{"formula": "breaking of the Ge-Si bond in a cluster model of SiGe, GeH(SiH3)2-SiH3, on reaction with HF2⁻ in the aqueous phase", "case": "1 M etchant, +3 explicit H2O, direct reaction, no adduct formed", "xc": "ωB97M-V/SMD//B3LYP-D4", "remark": "this method missed its lab check; the change with temperature is unreliable; ωB97M-V's barriers for Ge and SiGe are far above those from measured etch rates", "ΔG‡ at 80 °C (maximum rise in G from the reactants or any prior minimum) [kJ mol⁻¹]": 176.4, "decadic logarithm of the Eyring–Polanyi rate per bond in s⁻¹ at 80 °C with etchant at 1 mol dm⁻³": -13.2}
{"formula": "the aqueous cleavage of the B-O bond of B(OH)2-OSi(OH)3 (a cluster model of borosilicate glass) by H3PO4 with H3O⁺", "case": "3 further explicit waters, etchant at 1 mol/L, its parts already together, associative path", "xc": "ωB97M-V/SMD//B3LYP-D4", "remark": "this method missed its lab check; the change with temperature is unreliable", "ΔG‡ at 80 °C (maximum rise in G from the reactants or any prior minimum) [kJ mol⁻¹]": 66.6, "per-bond log10 TST rate (rate in s⁻¹) for 1 M preassociated etchant at T = 80 °C": 3.0, "ΔG‡ at 160 °C (maximum rise in G from the reactants or any prior minimum) [kJ mol⁻¹]": 83.4, "per-bond log10 TST rate (rate in s⁻¹) for 1 M preassociated etchant at T = 160 °C": 2.9}
{"formula": "the aqueous cleavage of the B-N bond of B(OH)2-NHBH2 (a cluster model of boron nitride) by acid hydrolysis with H3O⁺", "case": "3 further explicit waters, etchant at 1 mol/L, associative path", "xc": "ωB97M-V/SMD//B3LYP-D4", "remark": "this method missed its lab check; the change with temperature is unreliable; probably too high, as the hydronium must stay beside the bond", "ΔG‡ at 80 °C (maximum rise in G from the reactants or any prior minimum) [kJ mol⁻¹]": 114.4, "decadic logarithm of the Eyring–Polanyi rate per bond in s⁻¹ at 80 °C with etchant at 1 mol dm⁻³": -4.0, "ΔG‡ at 160 °C (maximum rise in G from the reactants or any prior minimum) [kJ mol⁻¹]": 130.0, "decadic logarithm of the Eyring–Polanyi rate per bond in s⁻¹ at 160 °C with etchant at 1 mol dm⁻³": -2.7}
{"formula": "the aqueous cleavage of the Si-O bond of Si(CH3)2(OH)-OSi(OH)3 (a cluster model of a low-k organosilicate) by F⁻", "case": "3 further explicit waters, etchant at 1 mol/L, direct path with no adduct", "xc": "ωB97M-V/SMD//B3LYP-D4", "remark": "this method missed its lab check; the change with temperature is unreliable; a lower path may exist", "ΔG‡ at 80 °C (maximum rise in G from the reactants or any prior minimum) [kJ mol⁻¹]": 111.8, "decadic logarithm of the Eyring–Polanyi rate per bond in s⁻¹ at 80 °C with etchant at 1 mol dm⁻³": -3.7}
{"formula": "aqueous cleavage of the Ge-N bond of Ge(OH)3-NHGeH3 (a cluster model of germanium oxynitride) by F⁻", "case": "3 additional explicit water molecules, 1 M etchant, associative mechanism", "xc": "ωB97M-V/SMD//B3LYP-D4", "remark": "this method missed its lab check; the change with temperature is unreliable", "ΔG‡ at 80 °C (maximum rise in G from the reactants or any prior minimum) [kJ mol⁻¹]": 62.1, "decadic logarithm of the Eyring–Polanyi rate per bond in s⁻¹ at 80 °C with etchant at 1 mol dm⁻³": 3.7}
{"formula": "aqueous Si-N bond scission in Si(NH2)2F-NHSiH3 (a cluster representing silicon nitride) by HF in the presence of H3O⁺", "case": "explicit solvation by 3 extra waters, 1 molar etchant in preassociated form, associative channel", "xc": "ωB97M-V/SMD//B3LYP-D4", "remark": "this method missed its lab check; the change with temperature is unreliable; probably overstates the barrier, as another protonated group would leave first; ωB97M-V's Si-N barriers are far below those from measured etch rates", "ΔG‡ at 80 °C (maximum rise in G from the reactants or any prior minimum) [kJ mol⁻¹]": 26.3, "per-bond log10 TST rate (rate in s⁻¹) for 1 M preassociated etchant at T = 80 °C": 9.0}
{"formula": "oxidation of the Ge–Ge bond in the Ge model cluster Ge(GeH3)(OH)2-GeH3 by aqueous Cl2", "case": "oxidation by a one-step mechanism, 1 mol dm⁻³ etchant, 3 explicit water molecules added", "xc": "ωB97M-V/SMD//B3LYP-D4", "remark": "this method missed its lab check; the change with temperature is unreliable; ωB97M-V's barriers for Ge and SiGe are far above those from measured etch rates", "ΔG‡ at 80 °C (maximum rise in G from the reactants or any prior minimum) [kJ mol⁻¹]": 97.5, "decadic logarithm of the Eyring–Polanyi rate per bond in s⁻¹ at 80 °C with etchant at 1 mol dm⁻³": -1.5}
{"formula": "wet-etch step in which aqueous HF breaks the Si-O bond of SiH3-OSiH3 (a cluster representing HSQ)", "case": "3 additional explicit water molecules, 1 M etchant, associative mechanism", "xc": "ωB97M-V/SMD//B3LYP-D4", "remark": "this method missed its lab check; the change with temperature is unreliable", "ΔG‡ at 80 °C (maximum rise in G from the reactants or any prior minimum) [kJ mol⁻¹]": 61.8, "decadic logarithm of the Eyring–Polanyi rate per bond in s⁻¹ at 80 °C with etchant at 1 mol dm⁻³": 3.7}
{"formula": "aqueous-phase acidic Si–F hydrolysis with H3O⁺ in a Si(SiH3)3–F cluster representing silicon after halogen etching", "case": "1 M etchant, +3 explicit H2O, direct reaction, no adduct formed", "xc": "ωB97M-V/SMD//B3LYP-D4", "remark": "this method missed its lab check; the change with temperature is unreliable; a structure keeps a stray imaginary mode; rough, as its top isn't a saddle; probably too high, as the hydronium must stay beside the bond", "ΔG‡ at 80 °C (maximum rise in G from the reactants or any prior minimum) [kJ mol⁻¹]": 101.3, "decadic logarithm of the Eyring–Polanyi rate per bond in s⁻¹ at 80 °C with etchant at 1 mol dm⁻³": -2.1, "ΔG‡ at 160 °C (maximum rise in G from the reactants or any prior minimum) [kJ mol⁻¹]": 115.9, "decadic logarithm of the Eyring–Polanyi rate per bond in s⁻¹ at 160 °C with etchant at 1 mol dm⁻³": -1.0}
{"formula": "aqueous cleavage of the Si-N bond of Si(OH)3-NHSiH3 (a cluster model of silicon nitride) by H2O2 (keeping its O-O bond)", "case": "3 additional explicit water molecules, 1 M etchant, associative mechanism", "xc": "ωB97M-V/SMD//B3LYP-D4", "remark": "this method missed its lab check; the change with temperature is unreliable; ωB97M-V's Si-N barriers are far below those from measured etch rates", "ΔG‡ at 80 °C (maximum rise in G from the reactants or any prior minimum) [kJ mol⁻¹]": 102.8, "decadic logarithm of the Eyring–Polanyi rate per bond in s⁻¹ at 80 °C with etchant at 1 mol dm⁻³": -2.3}
{"formula": "Ge–N bond cleavage in Ge(OH)3-NHGe(OH)3 (a cluster model of an oxidized germanium nitride surface) by HCl in aqueous solution", "case": "explicit solvation by 3 extra waters, 1 molar etchant in preassociated form, associative channel", "xc": "ωB97M-V/SMD//B3LYP-D4", "remark": "this method missed its lab check; the change with temperature is unreliable", "ΔG‡ at 80 °C (maximum rise in G from the reactants or any prior minimum) [kJ mol⁻¹]": 26.5, "per-bond log10 TST rate (rate in s⁻¹) for 1 M preassociated etchant at T = 80 °C": 8.9}
{"formula": "the aqueous cleavage of the Si-O bond of Si(OSiH3)2(OH)-OSiH3 (a cluster model of SiO2) by HF", "case": "3 further explicit waters, etchant at 1 mol/L, associative path", "xc": "ωB97M-V/SMD//B3LYP-D4", "remark": "this method missed its lab check; the change with temperature is unreliable", "ΔG‡ at 80 °C (maximum rise in G from the reactants or any prior minimum) [kJ mol⁻¹]": 70.4, "decadic logarithm of the Eyring–Polanyi rate per bond in s⁻¹ at 80 °C with etchant at 1 mol dm⁻³": 2.5}
{"formula": "the aqueous cleavage of the Si-O bond of Si(OSiH3)(OH)2-OSiH3 (a cluster model of SiO2) by HF with HCl", "case": "3 further explicit waters, etchant at 1 mol/L, its parts already together, associative path", "xc": "ωB97M-V/SMD//B3LYP-D4", "remark": "this method missed its lab check; the change with temperature is unreliable", "ΔG‡ at 80 °C (maximum rise in G from the reactants or any prior minimum) [kJ mol⁻¹]": 70.1, "per-bond log10 TST rate (rate in s⁻¹) for 1 M preassociated etchant at T = 80 °C": 2.5}
{"formula": "peracetic acid-mediated oxidation of the Ge–H bond of GeH(SiH3)(OH)-H (a molecular model of SiGe) in water", "case": "oxidation by a one-step mechanism, 1 mol dm⁻³ etchant, 3 explicit water molecules added", "xc": "ωB97M-V/SMD//B3LYP-D4", "remark": "this method missed its lab check; the change with temperature is unreliable; B3LYP-D4 and ωB97M-V disagree, so the saddle may be misplaced; probably too high, as this functional overestimates saddles with a long O-O bond; ωB97M-V's barriers for Ge and SiGe are far above those from measured etch rates", "ΔG‡ at 80 °C (maximum rise in G from the reactants or any prior minimum) [kJ mol⁻¹]": 133.2, "decadic logarithm of the Eyring–Polanyi rate per bond in s⁻¹ at 80 °C with etchant at 1 mol dm⁻³": -6.8}
{"formula": "aqueous cleavage of the Si-H bond of Si(SiH3)(CH3)(OH)-H (a cluster model of silicon with carbon) by water", "case": "associative mechanism, in pure water, 3 extra water molecules treated explicitly", "xc": "ωB97M-V/SMD//B3LYP-D4", "remark": "this method missed its lab check; the change with temperature is unreliable", "ΔG‡ at 80 °C (maximum rise in G from the reactants or any prior minimum) [kJ mol⁻¹]": 129.9, "log10(k_Eyring/s⁻¹) per bond at 80 °C in pure water": -6.3, "ΔG‡ at 160 °C (maximum rise in G from the reactants or any prior minimum) [kJ mol⁻¹]": 144.3, "log10(k_Eyring/s⁻¹) per bond at 160 °C in pure water": -4.4}
{"formula": "the aqueous cleavage of the Si-N bond of Si(OH)3-NHSiH3 (a cluster model of silicon nitride) by HF", "case": "3 further explicit waters, etchant at 1 mol/L, associative path", "xc": "ωB97M-V/SMD//B3LYP-D4", "remark": "this method missed its lab check; the change with temperature is unreliable; ωB97M-V's Si-N barriers are far below those from measured etch rates", "ΔG‡ at 80 °C (maximum rise in G from the reactants or any prior minimum) [kJ mol⁻¹]": 56.9, "decadic logarithm of the Eyring–Polanyi rate per bond in s⁻¹ at 80 °C with etchant at 1 mol dm⁻³": 4.4}